1. As<sub>3</sub>Be<sub>2</sub>PSi<sub>2</sub> (C2): DFT (r2SCAN) (remark: signs depend on the cell's orientation) piezoelectric stress constant (e<sub>34</sub>) 0.12 C/m2, piezoelectric stress constant (e<sub>36</sub>) 0.11 C/m2
2. lutetium tantalum oxide (Lu<sub>3</sub>TaO<sub>7</sub>) (C222<sub>1</sub>): DFT (r2SCAN) (remark: signs depend on the cell's orientation) piezoelectric stress constant (e<sub>14</sub>) -0.09 C/m2, piezoelectric stress constant (e<sub>25</sub>) 0.01 C/m2, piezoelectric stress constant (e<sub>36</sub>) -0.37 C/m2
3. CaGa4O7 (Pmn21): DFT (r2SCAN) (remark: signs depend on the cell's orientation) piezoelectric stress constant (e<sub>15</sub>) -1.04 C/m2, piezoelectric stress constant (e<sub>24</sub>) -0.90 C/m2, piezoelectric stress constant (e<sub>31</sub>) -1.15 C/m2, piezoelectric stress constant (e<sub>32</sub>) -1.36 C/m2, piezoelectric stress constant (e<sub>33</sub>) 0.83 C/m2
4. Mg<sub>4</sub>N<sub>12</sub>P<sub>6</sub>Se (I-43m): DFT (r2SCAN) (remark: signs depend on the cell's orientation) piezoelectric stress constant (e<sub>14</sub>) 0.31 C/m2